DFT results

According to a collision-limit estimate on PBE0-D3(BJ), the gas-phase reaction InHEt2 → InHEt + Et (remark: not checked against measurements) has a log10 of the upper-bound first-order rate constant (s⁻¹) in the high-pressure limit at 200 °C of -5.8, a log10 of the upper-bound first-order rate constant (s⁻¹) in the high-pressure limit at 300 °C of -1.3 and a log10 of the upper-bound first-order rate constant (s⁻¹) in the high-pressure limit at 400 °C of 1.8. At the a collision-limit estimate on ωB97M(2)//PBE0-D3(BJ) level, the gas-phase reaction W(NtBu)2(NEt2)2 → W(NtBu)2(NEt2) + NEt2 (remark: not checked against measurements) shows a log10 of the upper-bound first-order rate constant (s⁻¹) in the high-pressure limit at 200 °C of -19.2, a log10 of the upper-bound first-order rate constant (s⁻¹) in the high-pressure limit at 300 °C of -12.2 and a log10 of the upper-bound first-order rate constant (s⁻¹) in the high-pressure limit at 400 °C of -7.3.